When vanadium (V, which isn't a vacancy) on Ga's site in InGaZnO4 (P2/m) (Ga and Zn ordered in rows, charge +1, spin 1/2, about Cs symmetry) is calculated with r2SCAN on HSE06 geometries, the net spin on all the Ga atoms is 0.00 electrons, the net spin on all the In atoms is 0.01 electrons, the net spin on all the O atoms is 0.03 electrons, the net spin on all the V atoms is 0.96 electrons and the net spin on all the Zn atoms is 0.01 electrons.